Compound & Symmetry & System & Method & Remark & Formation energy [eV] \\
\hline
BaPt$_{2}$P & I4$_{1}$/amd & Pt$_{P}^{0}$ center, 32-atom cell, from the pure elements & optPBE-vdW & doubtful: it includes the strain energy of another functional's geometry & 1.78 \\
CuGaSi$_{2}$O$_{6}$ & R3 & Cu$_{Ga}^{0}$ center, 40-atom cell, from the pure elements & DFT-PBEsol & - & 1.86 \\
NbO-type molybdenum mononitride & - & B$_{i}^{0}$ center, 24-atom cell, Mo-rich & hybrid DFT (HSE06) & doubtful: it includes the strain energy of another functional's geometry & -0.58 \\
IrNi$_{5}$ & Amm2 & V$_{Ir}^{0}$ center, 36-atom cell, Ni-rich & r²SCAN+rVV10 & - & 1.67 \\
BaRu$_{2}$Ge$_{2}$ & Fddd & Ru$_{i}^{0}$ center, 30-atom cell, from the pure elements & DFT (r2SCAN) & - & 2.72 \\
ZrCu$_{3}$ & C2/m & Cu$_{Zr}^{0}$ center (20-fold site), 36-atom cell, Zr-rich & vdW-DF-C09 & doubtful: it includes the strain energy of another functional's geometry & 2.09 \\
V$_{4}$Fe$_{3}$Co & P4/mmm & v$_{Co}^{0}$ center, 32-atom cell, from the pure elements & PET-OMat-S (machine-learned potential) & - & 1.56 \\
La2YAg & C2/m & neutral Ag vacancy, 32-atom cell, from the pure elements & DFT (r2SCAN) & - & 1.23 \\
In$_{3}$GaAl$_{2}$P$_{6}$ & Cm & V$_{P}^{0}$ center (site 6 of 6), 36-atom cell, from the pure elements & WC & doubtful: it includes the strain energy of another functional's geometry & 2.84 \\
Pb$_{4}$SSe$_{2}$Te & P2/m & Se$_{S}^{0}$ center, 32-atom cell, from the pure elements & DFT (LDA) & - & 0.08 \\
Ba2Pd6SnP & R-3m & neutral Ba vacancy, 30-atom cell, from the pure elements & DFT (LDA) & doubtful: it includes the strain energy of another functional's geometry & 4.48 \\
Zr$_{5}$TiN$_{6}$ & P$\bar{3}$m1 & Ti$_{Zr}^{0}$ center (site 1 of 3), 36-atom cell, from the pure elements & DFT (LDA) & doubtful: it includes the strain energy of another functional's geometry & 0.68 \\